Computed values

Calculations on Sr₂BN₂Br (space group R3̄m) with r²SCAN yield a volume of 22 A^3/atom.